triclinic BaCu4N2 in P-1; DFT-r2SCAN; maximum local magnetic moment: 0.22 Bohr magnetons; magnetization: 0.00 T; abs(P(E_F)): 0.00 %; FM stabilisation energy against the most favourable competing order: -35 meV per magnetic atom